Calculated properties

DFT-r2SCAN predicts that a N-for-O substitution in wurtzite zinc oxide (charge state +1, 2 unpaired electrons) (remark: sensitive to a small gap between the defect's levels) has a N self-force constant along the softest principal axis of 8.7 eV/Å², an intermediate principal value of the onsite force-constant tensor Φii of the nitrogen atom of 10.8 eV/Å² and a maximum principal value of the onsite force-constant tensor Φii of the nitrogen atom of 13.0 eV/Å².